- theta-Al2Cu (I4/mcm), (101) surface, 7.5 Å film: r2SCAN avg. NN distance rNN 2.478 Å, distance between the top and bottom atomic planes of the slab 6.163 Å, min. internuclear distance 2.419 Å
- NiPtBi2O8 (P2/m): HSEsol maximum spin magnetic moment on a single atom 1.701 μB
- CaMgGa2 (Fm-3m, cubic), Mn-for-Mg substitution, 1/8 substitution: r2SCAN substitution energy E_sub 0.47 eV
- Mg4ZrNb3N8 (R-3m), neutral Zr-on-Mg antisite (site 1 of 2), 32-atom cell: optPBE-vdW near-Fermi-level density of states (DOS, window half-width ≈ 0.4 eV) 0.339 states/eV per atom
- WMo4S4Se6 (Cm, monoclinic): MACE-MPA-0+D3(BJ) (machine-learned potential) volume 19.1 Å^3/atom
- LiTi3O6 (R3, rhombohedral), neutral Li on the Ti site (site 3 of 3), supercell size: 40 atoms, reference: pure elements: HSE06 (remark: doubtful: it includes the strain energy of another functional's geometry) energy of formation 0.77 eV
- YCu4Zn2(101) (I4/mmm, tetragonal), film 3.9 angstroms in thickness: r2SCAN surface energy γ 1.58 J m-2
- CuNbO3(010) (P-1, triclinic), film 18.0 angstroms in thickness: HISS electron affinity χ 3.73 eV